F-43m InAs containing 2.8×10²⁰ cm⁻³ of Sc_In defects (1.56% of In sites), periodic array of neutral dopants, at the undoped r2SCAN+rVV10 lattice, no spin-orbit coupling; r2SCAN (remark: not checked against measurements); rms electron–defect scattering matrix element of the dopant multiplied by supercell volume Ω, for q = 0.45 Å⁻¹ at 1.25 eV from the conduction band edge: 130 eV Å³
F-43m GaP containing 3.9×10²⁰ cm⁻³ of Te_P defects (1.56% of P sites), periodic array of neutral dopants, at the undoped r2SCAN lattice, no spin-orbit coupling; TASK on r2SCAN geometries (remark: not checked against measurements); rms electron–defect scattering matrix element of the dopant multiplied by supercell volume Ω, for q = 1.15 Å⁻¹ at 0.03 eV from the conduction band edge: 160 eV Å³
In2O3 (Ia-3) with Cl on 1.04% of the O sites (4.8×10²⁰ cm⁻³), periodic array of neutral dopants, at the undoped r2SCAN lattice, no spin-orbit coupling; r2SCAN (remark: not checked against measurements); rms electron–defect scattering matrix element of the dopant multiplied by supercell volume Ω, for q = 0.54 Å⁻¹ at 0.99 eV from the conduction band edge: 15 eV Å³
heavily antimony-doped GaAs (F-43m, 1.4×10²¹ dopant atoms/cm³ on 6.25% of the arsenic sites), periodic array of neutral dopants, at the undoped r2SCAN lattice, no spin-orbit coupling; LAK on r2SCAN geometries (remark: not checked against measurements); rms electron–defect scattering matrix element of the dopant multiplied by supercell volume Ω, for q = 1.11 Å⁻¹ at 0.41 eV from the conduction band edge: 43 eV Å³
α-Ga2O3 (R-3c) with a 6.25% Nb fraction on the Ga sublattice (2.6×10²¹ cm⁻³), periodic array of neutral dopants, at the undoped r2SCAN lattice, no spin-orbit coupling; HSE06 on r2SCAN geometries (remark: not checked against measurements); rms electron–defect scattering matrix element of the dopant multiplied by supercell volume Ω, for q = 0.86 Å⁻¹ at 1.91 eV from the conduction band edge: 17 eV Å³
SnO2 (P42/mnm) doped on the O site at an atomic ratio I/(I+O) of 3.12% (1.7×10²¹ cm⁻³), periodic array of neutral dopants, at the undoped r2SCAN lattice, site symmetry m, no spin-orbit coupling; r2SCAN (remark: not checked against measurements; the host is distorted throughout the cell; another form is close in energy, and other methods may prefer it); rms electron–defect scattering matrix element of the dopant multiplied by supercell volume Ω, for q = 0.82 Å⁻¹ at 1.90 eV from the conduction band edge: 37 eV Å³
Si-doped AlN (P63mc, 1.39% of Al sites substituted, 6.7×10²⁰ cm⁻³), periodic array of neutral dopants, at the undoped r2SCAN lattice, site symmetry m, no spin-orbit coupling; LAK on r2SCAN geometries (remark: not checked against measurements; another form is close in energy, and other methods may prefer it); rms electron–defect scattering matrix element of the dopant multiplied by supercell volume Ω, for q = 0.42 Å⁻¹ at 0.50 eV from the conduction band edge: 35 eV Å³
GaN (hexagonal, P63mc) with 2.78% Bi occupancy on the N site (1.2×10²¹ cm⁻³), periodic array of neutral dopants, at the undoped r2SCAN lattice, no spin-orbit coupling; r2SCAN (remark: not checked against measurements); rms electron–defect scattering matrix element of the dopant multiplied by supercell volume Ω, for q = 0.61 Å⁻¹ at 1.21 eV from the conduction band edge: 70 eV Å³
Pb-doped 4H-SiC (P6₃mc, 1.3×10²¹ cm⁻³, 2.78% of Si sites substituted), periodic array of neutral dopants, site beside 4 C (hexagonal), at the undoped r2SCAN lattice, site symmetry 3m, no spin-orbit coupling; LAK on r2SCAN geometries (remark: not checked against measurements; another form is close in energy, and other methods may prefer it); rms electron–defect scattering matrix element of the dopant multiplied by supercell volume Ω, for q = 0.79 Å⁻¹ at 0.40 eV from the conduction band edge: 17 eV Å³
F-43m InAs containing 2.8×10²⁰ cm⁻³ of B_In defects (1.56% of In sites), periodic array of neutral dopants, at the undoped r2SCAN+rVV10 lattice, no spin-orbit coupling; LAK on r2SCAN geometries (remark: not checked against measurements); rms electron–defect scattering matrix element of the dopant multiplied by supercell volume Ω, for q = 0.45 Å⁻¹ at 1.25 eV from the conduction band edge: 230 eV Å³